Calculated properties

With HSE06@PBE, we obtain for a S substitutional on N (next to 1 Ge and 2 Si) in GeN2OSi in P2_1 (12.5% S substitution) a calculated widest gap near the Fermi level of 1.983 eV, a calculated gap between filled and empty levels of 1.259 eV, a net spin moment of the cell of 1 μB and a largest spin moment on one atom of 0.193 μB.
With HSE06, we obtain for neutral Ge on the Si site in GeSi in Pmma (in-plane biaxial strain of +3%, (010) orientation (pseudocubic {110}), 32-atom simulation cell) a calculated widest gap near the Fermi level of 0.431 eV and a calculated gap between filled and empty levels of 0.431 eV. When Si0.5Ge0.5 (alloy, amorphous) is measured, the optical gap is 1.43 eV (film, hydrogenated a-Si,Ge:H, about 50 at.% Ge, magnetron sputtered, Tauc plot).
Calculations on a Ti substitutional on Sc (site 2 of 2) in In2N5Sc2Y in I4mm (25% Ti substitution) with r²SCAN (remark: doubtful: the moment doesn't fit the electron count, so bands are partly filled on this k-mesh) yield a calculated widest gap near the Fermi level of 0.851 eV and a calculated gap between filled and empty levels of 0.000 eV.
Calculations on Al substituting for Cd (next to 2 S and 2 Te) in MgCd2STe2 in Imm2 (under +2% of biaxial strain in the (100) plane ({100} on the underlying tetragonal axes), 10% Al) with revPBE yield a calculated widest gap near the Fermi level of 0.685 eV and a calculated gap between filled and empty levels of 0.000 eV.
With PBE+U, we obtain for tetragonal lead titanate in P4mm a calculated widest gap near the Fermi level of 2.068 eV and a calculated gap between filled and empty levels of 2.068 eV.
Calculations on C substituting for N in InYAl2N4 in P-42m (12.5% C) with PBE0@PBE yield a calculated widest gap near the Fermi level of 2.588 eV, a calculated gap between filled and empty levels of 2.588 eV, a net spin moment of the cell of 1 μB and a largest spin moment on one atom of 0.229 μB.
With AM05, we obtain for a P substitutional on Te (next to 1 Cd and 3 Zn) in CdS3Te3Zn5 in P3m1 (substituted fraction x = 1/9) a calculated widest gap near the Fermi level of 0.266 eV and a calculated gap between filled and empty levels of 0.000 eV.
Calculations on a neutral Ge-on-Sn antisite (site 1 of 2) in Sn3GeO8 in Cmmm (48-atom cell) with HSEsol yield a calculated widest gap near the Fermi level of 2.465 eV and a calculated gap between filled and empty levels of 2.465 eV.